Calculated properties

r²SCAN+rVV10 gives the band of the Si-O stretch of OH bonded to Si (mixed with the motion of the slab's own bonds; the lower in wavenumber of 2 such; 4 modes per cell) at the reacting site before the step O-H* + Si(nPr)(OMe)3 → O-Si(OMe)3* + C3H8 on amorphous SiO$_2$ with 4.1 OH/nm² (1.5 nm² cell) (remark: such values missed their lab check in r2SCAN+rVV10; one small patch, and a learned potential made the glass) a harmonic wavenumber (intensity-weighted mean) of 964 cm-1 and a harmonic wavenumber with D in place of H of 918 cm-1.